Calculated properties

| crystal | symmetry | system | functional | maximum local spin moment [μB] |
|---|---|---|---|---|
| lithium magnesium manganese oxide (LiMg6MnO8) | P4/mmm | - | HSE06 | 3.344 |
| rock-salt sodium fluoride | Fm-3m | neutral interstitial F, cell size N_atoms = 32 | PBEsol | 0.437 |
| magnesium nickel fluoride (MgNiF4) | Cmmm | (100) surface plane, 6.6 Å thin film | PBE | 1.628 |
| (010)-oriented intermetallic Fe3CoPdNi surface | Amm2 | 5.5 Å thin film | AM05 | 3.065 |